Simulation summary

Calculations on the inward-diffusion transition state of S at the stepped Ru(10$\bar{1}$5) surface (S at 1.0 at./nm², between its strongest binding sites on the surface and within 2.15 Å below it) with rev-vdW-DF2 (remark: the saddle leads to a state with a displaced host atom) yield a signed vertical distance of S above the clean slab's top atoms of -0.92 Å, a S–Ru NN distance of 2.15 Å and a net charge on sulfur (Bader partitioning) of -0.39 e.